DFT results

Compound & Symmetry & System & Theory & Remark & Result & experiment \\
\hline
Ca2YCu4Ge4 & C2/m & Sr substituting for Ca, 1 in 6 & HSE12s & - & N(E) within ~0.4 eV of E$_F$ 0.357 states/eV per atom & - \\
NaNbRhIn & F-43m, No. 216 & - & r²SCAN+SOC & doubtful & hole conductivity effective mass (directional harmonic mean) 0.366 mₑ & - \\
Cu$_2$P & P4/nmm, No. 129 & - & vdW-DF-C09 & - & N(E) within ~0.2 eV of E$_F$ 0.312 states/eV per atom & - \\
pentaniobium trisilicide & Fmmm, No. 69 & Ta$_{\mathrm{Nb}}$ center (11-fold site), sublattice concentration 1/20 & HSE06 & doubtful: it includes the strain energy of another functional's geometry & substitution energy 0.12 eV & - \\
Al$_2$TeSe$_4$ & I4/m, No. 87 & - & HSE06 & - & computed E$_{gap}$ 2.30 eV & - \\
Ta$_3$Nb$_2$N$_5$ & P-6m2, No. 187 & neutral N$_{\mathrm{i}}$ center, 40-atom host supercell & r2SCAN & - & N(E) within ~0.4 eV of E$_F$ 0.110 states/eV per atom & - \\
Nb3Ir & Pm-3n & V substituting for Ir, 1 in 8 & optB88-vdW & - & N(E) within ~0.4 eV of E$_F$ 0.822 states/eV per atom & - \\
Pt$_6$Pd$_4$Si$_5$ & C2, No. 5 & Ir$_{\mathrm{Pt}}$ center (site 5 of 6), sublattice concentration 1/12 & HSE06 & doubtful: it includes the strain energy of another functional's geometry & substitution energy -0.08 eV & - \\
Pt8Pd & I4/mmm & (110) surface, 5.9 Å film & r²SCAN+SOC & doubtful: it includes the strain energy of another functional's geometry & E$_{surf}$ 2.06 J m-2 & - \\
WMoCu2Al8 & P312, trigonal & In_Al (next to 6 Al, 3 Cu and 3 W), 1 out of 24 & r2SCAN & - & substitution energy 1.07 eV & - \\
BaAlSnH & P3m1, No. 156 & neutral V$_{\mathrm{Ba}}$ center, 36-atom host supercell & r2SCAN & doubtful: the moment doesn't fit the electron count, so bands are partly filled on this k-mesh & total magnetic moment per cell 1.5 μ_B; highest spin magnetic moment among all atomic sites 0.135 μ_B & - \\
AlSCl & P3m1 & - & HSE06+D3 & - & cell length a 3.624 Å; cell parameter along the c axis 6.315 Å; density ρ 2.184 g/cm^3; average nearest-neighbor distance ⟨d$_{NN}$⟩ 2.150 Å; S–neighbour distance averaged over the 3 closest atoms 2.300 Å & AlSCl (orthorhombic): density 1.87 g/cm³ \\
Ti$_3$Ge(010) slab & Cmcm, No. 63 & 9.1 Å thin film & HSE12s & - & work function φ 4.52 eV & - \\
MgPb2S3 & Immm & (010) surface, 11.5 Å film & HSE06 & - & computed E$_{gap}$ 1.65 eV & - \\
K$_2$NaCoN$_6$O$_{12}$ & Fm-3, No. 202 & neutral H$_{\mathrm{i}}$ center, 44-atom cell, chemical potentials of the pure elements & PBEsol & doubtful: the cell isn't fully relaxed & defect formation energy 0.66 eV & - \\
Cu$_7$Al$_3$(110) slab & C2/m, No. 12 & 3.6 Å thin film & LDA & - & N(E) within ~0.2 eV of E$_F$ 0.463 states/eV per atom & - \\